According to DD-PBE0 on HSE06 geometries, Be on B's site next to Be on B's site in h-BN in P63/mmc (at the measured lattice, charge -1, spin 1/2, about C2 symmetry, nucleus: B with 3 N at 1.41 to 1.47 Å, 2.86 Å from the atom with the most spin, mean of 2 alike) has an isotropic hyperfine parameter a for ¹¹B of -2.93 MHz, an axial part b of the boron-11 hyperfine tensor (where A∥ = a + 2b) of 0.58 MHz, a C_Q(¹¹B) of 3.76 MHz and a Voronoi spin population of the atom of 0.004 electrons.